According to r2SCAN, the (0 0 1) facet of Ti4O (titanium oxide) (Pmmm, no. 47) (terminated by half a layer of Ti2O over 2 Ti) has a tensile surface stress τ averaged over in-plane directions of 0.7 N/m. According to r2SCAN, the (110) surface of BiCu2O4 (I41/a) (ending in half a plane of Bi over O) has a tensile surface stress τ averaged over in-plane directions of 0.8 N/m.